With HSE06 ΔSCF on r²SCAN+rVV10 geometries, we obtain for a Cl atom (in AlCl2; bonded to Al; accepting an H bond from O; one of 2 alike) of the adsorbed product of the step O-H* + AlCl3 → O-AlCl2* + HCl on (101) face of alpha-cristobalite SiO2 carrying 4.9 hydroxyls per square nanometre as single silanols (coverage = 0.61/nm2) (remark: not checked against measurements; the product may have lower forms) a Cl 2p3/2 core-electron binding energy shift (ΔCEBE) relative to Cl bound to Al in an isolated AlCl3 molecule of -1.31 eV.
Calculations on a Cl atom (in ClSi; bonded to Si) of reacted Si2Cl6 (split into ClSi (on Ru), 3 × Cl (on Ru) and Cl2Si (on Ru)) on bare (0001)-oriented ruthenium surface (coverage = 0.99/nm2) with RPBE ΔSCF on r²SCAN+rVV10 geometries (remark: not checked against measurements; other products may be lower) yield a Cl 2p3/2 BE shift (after adding the work function of the surface without adsorbates, reference: Cl attached to Si in Si2Cl6 vapor) of -2.20 eV.
Calculations on a Cl atom (bonded to Al; accepting 2 H bonds from O) of intact adsorbed AlCl on hydroxylated α-Al2O3(0001) surface with 15.3 bridging OH groups per nm² (coverage = 0.73/nm2) with PBEsol ΔSCF on r²SCAN+rVV10 geometries (remark: not checked against measurements; partly dissociated, with a bond stretched by over 18%) yield a core-level Cl 2p3/2 binding-energy shift (relative to Cl bonded to Al in gaseous aluminium monochloride) of -3.78 eV.